Calculated properties

compound	space group	system	theory	DOS near E_F (about ±0.4 eV) [states/eV per atom]
CaLa₂SnN	P2/m, no. 10	point defect P_N, 1 in 6	PBEsol	0.512